{"formula": "BaPt4Si4", "sg": "I4/m, No. 87", "xc": "DFT (PBEsol)", "lowest optical phonon at the zone centre (negative if imaginary) [cm⁻¹]": 33.09}
{"formula": "K3ReH6", "sg": "Fm-3m", "xc": "DFT (PBEsol)", "volume [Å³ per atom]": 15.0}
{"formula": "TaMoS3Te", "sg": "Pm", "case": "Cl substituting for S (site 1 of 6), 1 in 12", "xc": "r2SCAN+D3(BJ)", "density of states within about 0.4 eV of the Fermi level [states/eV per atom]": 0.423}
{"formula": "LiCaUF8", "sg": "I-4, No. 82", "xc": "MN15", "computed gap between filled and empty levels [eV]": 6.247, "largest spin moment on one atom [μB]": 0.989}
{"formula": "ScSbSe3", "sg": "P21/m, No. 11", "case": "sheet, 2-layer", "xc": "HSE06+D3", "computed band gap [eV]": 1.22}
{"formula": "Y4SiSeS2", "sg": "P2/m, No. 10", "case": "neutral missing S atom (VS) (site 1 of 2), calculated in a cell of 32 atoms", "xc": "rev-vdW-DF2", "density of states within about 0.4 eV of the Fermi level [states/eV per atom]": 0.354}
{"formula": "LaBiRu2O6", "sg": "R3, No. 146", "case": "neutral missing Ru atom (VRu) (site 2 of 2), calculated in a cell of 30 atoms", "xc": "TM", "remark": "doubtful: the average over energy may be far from the value at the Fermi level itself, and can even change the other way", "density of states within about 0.4 eV of the Fermi level [states/eV per atom]": 0.713}
{"formula": "MgCdSSe", "sg": "Cm, No. 8", "case": "neutral missing Mg atom (VMg) (next to 1 S and 3 Se), calculated in a cell of 36 atoms", "xc": "HSE06 hybrid DFT", "computed widest gap near the Fermi level [eV]": 1.994, "computed gap between filled and empty levels [eV]": 0.154, "net spin moment of the cell [μB]": 2, "largest spin moment on one atom [μB]": 0.387}
{"formula": "Ti3FeN", "sg": "Cmcm", "case": "(110) surface, 8.6 Å film", "xc": "r2SCAN meta-GGA", "work function [eV]": 3.03}
{"formula": "NbMo5PtAg", "sg": "Pmm2, No. 25", "case": "neutral missing Mo atom (VMo) (site 3 of 3), calculated in a cell of 32 atoms", "xc": "HSE06 hybrid DFT", "density of states within about 0.4 eV of the Fermi level [states/eV per atom]": 0.740}
{"formula": "In8P5As3", "sg": "P3m1, No. 156", "case": "neutral missing In atom (VIn) (site 3 of 8), calculated in a cell of 48 atoms", "xc": "r2SCAN meta-GGA", "remark": "doubtful: the moment doesn't fit the electron count, so bands are partly filled on this k-mesh", "net spin moment of the cell [μB]": 1.136, "largest spin moment on one atom [μB]": 0.488}
{"formula": "Ta2MoS5Se", "case": "neutral missing Se atom (VSe) in a sheet, 36-atom cell, μ_i = μ_i(pure element)", "xc": "DFT (PBEsol)", "formation energy [eV]": 2.12}